DFT results

Si(110) with H termination away from the reaction site, reaction BCl3(g) → BCl2* + Cl* (dissociative adsorption) at two bonded surface atoms (bare Si and bare Si), surface supercell of 1.25 nm² by HSE06-D3(BJ)//r2SCAN+rVV10 with a CCSD(T) cluster correction (remark: not checked against measurements) → adsorption energy before reaction (negative if bound) -0.40 eV, reaction energy from separated reactants to product -2.40 eV
α-cristobalite SiO2(101) with 4.9 single silanols per nm², etch step (*O)3SnF + HCl(g) → (*O)2SnClF···*OH (HCl adding across the Sn-O back bond; Sn in place of the reacting Si atom), 1.63 nm² cell by HSE06-D3(BJ)//r2SCAN+rVV10 with a ωB97M-V cluster correction (remark: not checked against measurements) → reactant adsorption energy (negative if bound) -0.48 eV, product energy relative to the separated reactants -1.02 eV
2×1 reconstruction of the clean Ge(001) surface, reaction GeH4(g) → GeH3* + H* (dissociative adsorption; GeH3 goes to the Ge atom and H to the Si atom) at the two atoms of one dimer (bare Ge and bare Si), surface supercell of 2.56 nm² by RPBE//r2SCAN+rVV10 (remark: not checked against measurements) → adsorption energy before reaction (negative if bound) 0.17 eV, reaction energy from separated reactants to product -1.29 eV
β-Si3N4(0001) (NH2: 6.0 nm⁻², NH: 6.0 nm⁻²), etch step (*N)SiF3 + MeOH(g) → *NH + SiF3(OCH3)(g) (MeOH breaking the last Si-N back bond; once the site has reacted with 2 HF; the site also has a dative bond), in-plane cell area of 1.50 nm² by HSE06-D3(BJ)//r2SCAN+rVV10 with a ωB97M-V cluster correction (remark: not checked against measurements; the reference surface relaxed to a lower form) → reactant adsorption energy (negative if bound) -0.55 eV, overall reaction energy (isolated reactants to isolated products) -0.22 eV, ΔE_rxn from isolated reactants to adsorbed products (before desorption) -1.02 eV, desorption energy E_des of the volatile product 0.80 eV
fluorinated wurtzite ZnO(10-10), with 11.9 F per nm², ligand transfer F* + SnCl4 → Cl* + SnFCl3, which hands Cl to a top Zn atom (originally bonded to 4 F and 1 O), 1.34 nm² cell by RPBE//r2SCAN+rVV10 (remark: not checked against measurements; the surface is metastable, as it has a lower form) → adsorption energy before reaction (negative if bound) 0.51 eV, overall reaction energy, separated reactants to separated products -0.07 eV, energy of reaction from the isolated reactants to the adsorbed products, without desorption 0.41 eV, ΔE_des of the gaseous product -0.49 eV
bare (0001)-oriented α-Al2O3 substrate, reaction SiMe3(NMe2) → SiMe3* + NMe2* (dissociative adsorption), surface supercell of 1.37 nm² by ωB97M-V//r2SCAN+rVV10 (remark: not checked against measurements) → adsorption energy before reaction (negative if bound) -2.44 eV, reaction energy from separated reactants to product -1.42 eV, reaction energy at the most stable site found, from separated reactants to product -1.51 eV
Ge(110) with H termination away from the reaction site, reaction GeH4(g) → GeH3* + H* (dissociative adsorption) at two bonded surface atoms (bare Ge and bare Ge), surface supercell of 1.36 nm² by r2SCAN+rVV10 (remark: not checked against measurements) → adsorption energy before reaction (negative if bound) -0.32 eV, reaction energy from separated reactants to product -1.76 eV
α-AlF3(01-12) at its sixfold site, ligand transfer F* + Al(CH3)3 → CH3* + AlF(CH3)2, which hands CH3 to a top Al atom (originally bonded to 6 F), 1.92 nm² cell by r2SCAN+rVV10 (remark: not checked against measurements) → adsorption energy before reaction (negative if bound) -1.93 eV, overall reaction energy, separated reactants to separated products -0.01 eV, energy of reaction from the isolated reactants to the adsorbed products, without desorption -2.05 eV, ΔE_des of the gaseous product 2.04 eV